Simulation summary

Within transition-state theory on PBEsol with r²SCAN+rVV10's prefactor, an isolated Sb adatom at the A step of stepped Au(111) (square microfacet) (remark: the same calculation in r2SCAN+rVV10 missed its lab check on barriers; the prefactor is assumed, and may be tenfold off) is found to have an exchange rate per path for step descent at 25 °C of 9.6e+10 s⁻¹.